InAlP₂ (space group P3m1), P3m1 order with 33% unlike pairs
functional: GFN1-xTB (tight binding)
energy relative to the P3m1 order with 17% unlike pairs: -62.81 meV/atom

MgZnO2 (space group P3m1), P3m1 order with 50% unlike pairs
functional: rigid-ion Morse (force field)
energy relative to the P3m1 order with 17% unlike pairs: -0.323 meV/atom

Sc₂GaN₃ (space group P6₃/mmc)
functional: DFT-PBE
energy relative to the P3m1 order with 17% unlike pairs: 11.43 meV/atom

Al2AsP (space group R3m)
functional: GFN1-xTB (tight binding)
energy relative to the P3m1 order with 17% unlike pairs: -11.42 meV/atom

GaAl₂N₃ (space group P3m1), P3m1 order with 33% unlike pairs
functional: PBEsol+D3
remark: doubtful: it includes the strain energy of another functional's geometry
energy relative to the P3m1 order with 17% unlike pairs: 0.254 meV/atom

SnSiGe2 (space group R3m)
functional: SevenNet-0 (machine-learned potential)
energy relative to the P3m1 order with 17% unlike pairs: 3.321 meV/atom

MgZn₂O₃ (space group P3m1), P3m1 order with 33% unlike pairs
functional: PBE0
remark: doubtful: it includes the strain energy of another functional's geometry
energy relative to the P3m1 order with 17% unlike pairs: -2.275 meV/atom

Ga₂PAs (space group P3m1), P3m1 order with 33% unlike pairs
functional: PET-OMat-S (machine-learned potential)
energy relative to the P3m1 order with 17% unlike pairs: 0.169 meV/atom